DFT results

a learned potential, in random cells that it relaxed and DFT didn't run on Tl2SnTe2 [Cm], pair: Sn Tl finished: ordering energy from a machine-learning potential, with cells relaxed by the potential rather than by DFT = 20 meV per atom